Calculated properties

Q: What does PBEsol give for a perfect crystal of hcp Ru (pulled normal to (10-12) at 0 K with the lateral lattice held and no shear, in its smallest cell, which allows no slip, tension positive)?
A: The normal stress σ at a strain of 14.25% is 42.6 GPa, the normal stress σ at a strain of 15% is 42.2 GPa, the normal stress σ at a strain of 18% is 40.5 GPa and the normal stress σ at a strain of 21% is 39.8 GPa.

Q: What does r2SCAN+rVV10 give for an antiparallel heterobilayer of PtSe2 on SnS2 undergoing interlayer sliding from AbC AcB to AbC BaC (sites lettered from the bottom, anions in capitals, strained to a common lattice) (remark: not checked against measurements)?
A: The sliding barrier (out of AbC AcB stacking) is 22.13 meV per unit cell, the sliding barrier per area (out of AbC AcB stacking) is 1.896 meV/Å², the sliding barrier (out of AbC BaC stacking) is 11.62 meV per unit cell and the peak interlayer shear stress (out of AbC AcB stacking) is 400 MPa.

Q: What does optB88-vdW//r2SCAN+rVV10 give for HfCl4 adsorbed on a full inhibitor layer of (dimethylamino)trimethylsilane (bound by SiMe3(NMe2) → SiC5H14N* + ½ H2; 0.9 per nm²) on bare NiSi(010), in the setting Pnma, whose b is the shortest axis (1.13 nm² cell) (remark: not checked against measurements; the slab has a lower form)?
A: The molecular adsorption energy (negative if bound) is -1.49 eV.

Q: What does DD-PBE0 on HSE06 geometries give for a gallium vacancy (VGa) in GaP (charge 0, spin 3/2, about Td symmetry, nucleus: Ga with 4 P at 2.36 to 2.37 Å, 5.98 Å from the atom with the most spin, mean of 12 alike) (remark: the isotropic part lacks core polarization)?
A: The ⁶⁹Ga isotropic hyperfine coupling is 1.99 MHz and the b(⁶⁹Ga) (axial hf term, A∥ = a + 2b) is 0.70 MHz.

Task: estimate the LAK + Boltzmann transport result for clean, flat face-centered cubic Rh(100) surface (116 Å² surface cell) (remark: the same calculation in r2SCAN missed its lab check).
Answer: 1 - p (0 for a specular surface) 0.440, excess resistivity × film thickness per surface, thick-film limit 2.90 μΩ cm nm, surface diffuseness 1 − p of the unrelaxed structure (0 = fully specular) 0.469 and thickness-normalized surface resistivity contribution, Δρ·t per surface, thick film, hypothetical perfectly diffuse surface 6.60 μΩ cm nm

Task: estimate the DD-PBE0 on HSE06 geometries result for lead incorporated on the silicon sublattice (PbSi) in alpha-quartz SiO2 (charge +1, spin 1/2, about C1 symmetry, nucleus: Si with 4 O at 1.60 to 1.64 Å, 3.35 Å from the atom with the most spin) (remark: HSE06, which gave the structure, may spread the hole too far; the isotropic part lacks core polarization).
Answer: ²⁹Si isotropic hf coupling (A_xx + A_yy + A_zz)/3 1.91 MHz and ²⁹Si anisotropic HFCC A_aniso (A∥ = A_iso + 2A_aniso) -0.43 MHz

Q: What does ωB97M-V//ωB97X-D3(BJ) give for the gas-phase dissociative electron attachment e⁻ + SnCl(OH)3 → SnCl(OH)2⁻ + OH (remark: not checked against measurements)?
A: The thermodynamic energy threshold E_thr at 0 K is 0.22 eV.

Task: estimate the r²SCAN result for a Zn atom (bonded to 5 O; 3.03 Å from the defect) at interstitial H (charge -1; as H on metal; nearest metals In at 2.0 Å, In at 2.0 Å, In at 2.3 Å, Zn at 3.0 Å and Zn at 3.0 Å) in amorphous In-Ga-Zn oxide (In:Ga:Zn = 4:2:3) (remark: such values missed their lab check; a learned potential made the glass; usually not the lowest form at this charge; includes a lasting rearrangement of the glass; the sign means little, as η is near 1).
Answer: ⁶⁷Zn quadrupolar coupling constant C_Q -12.0 MHz and quadrupolar asymmetry 0.92

Q: What does rev-vdW-DF2//r2SCAN+rVV10 give for the reaction Hf(MeCp)2Me(OMe) → C14H19HfO* + H* (by C-H scission; Hf(MeCp)2Me(OMe) = methoxo(methyl)bis(methylcyclopentadienyl)hafnium) on bare Cu(111) surface (1.48 nm² cell) (remark: not checked against measurements)?
A: The ΔE_r for forming the adsorbed products from the non-interacting reactants, with the surface annealed is -0.53 eV.

Q: What does r2SCAN-D4//ωB97X-D3(BJ) give for gaseous SnCl2(OEt) (name: dichloro(ethoxo)tin) (remark: not checked against measurements)?
A: The vertical ionisation energy (VIE) is 8.92 eV, the EA (vertical) is 2.75 eV, the EA (adiabatic) is 3.64 eV and the vertical detachment energy (VDE) of the anion is 4.14 eV.

Q: What does LDA on r2SCAN+rVV10 geometries give for a free-standing (111) slab of polar orthorhombic (Pca21) Hf0.5Zr0.5O2 with 5 cation layers (polar axis c, Hf and Zr in alternate planes, 1×2 cell, with 1 × (F⁻ added on the positive face and O replaced by F on the negative face) per 91 Å² cell) (remark: not checked against measurements)?
A: The relative energy of the parent bulk polymorph, referenced to bulk monoclinic P21/c is 43.3 meV per cation and the difference in vacuum energy level, positively poled face minus negatively poled face is -0.54 eV.

Task: estimate the r2SCAN+rVV10 result for wurtzite GaN with Ca on 16.7% of the cation sites and Hf on 16.7% of the cation sites ((0001) film at +2% biaxial strain, one quasi-random Ga32Ca8Hf8N48 cell).
Answer: effective coordination number (ECN) of N 3.6 and mean bond length around N 2.008 Å

Q: What does HSE06 on r2SCAN geometries give for an O atom (bonded to 1 In and 2 Ga; 2.63 Å from the defect) at interstitial H (charge -1; as a hydroxyl; nearest metals Ga at 2.4 Å, Ga at 2.5 Å, Ga at 2.9 Å, In at 3.1 Å and Ga at 3.3 Å) in amorphous InGaZnO_x (In/Ga/Zn molar ratio 1/4/1) (remark: such values missed their lab check; a learned potential made the glass; metals trap two of the electrons, and in HSE06 such forms are almost never as stable as charge +1)?
A: The ¹⁷O quadrupolar coupling constant C_Q is 5.65 MHz.

Q: What does B3LYP-D4/C-PCM give for the third transition state in the aqueous cleavage of the Si-N bond of Si(CH3)(NH2)2-NHSiH3 (a cluster model of SiCN) by acid hydrolysis with H3O⁺ (3 further explicit waters, etchant at 1 mol/L, associative path; at this point: H transfer)?
A: The r(Si–N_leaving) is 1.816 Å and the imaginary-mode frequency ν_i (magnitude) is 785 cm-1.

Q: What does r2SCAN+rVV10 give for the band of the bend of SiH bonded to three Si (2 modes per cell) at the reacting site after the step SnH4(g) → SnH3* + H* (at the two atoms of one dimer (bare Si and bare Si)) on clean Si(001)-2×1 (2.4 nm² cell) (remark: the product may have lower forms)?
A: The harmonic band position averaged over modes with intensities as weights is 617 cm-1 and the harmonic wavenumber after deuteration (H → D) is 463 cm-1.

Task: estimate the r²SCAN result for Cu3Ba2P4 (space group Ibam, orthorhombic) (r2SCAN structure, axes c < a < b).
Answer: ballistic conductance per unit area across the (111) plane 0.267 ×10¹⁵ S/m²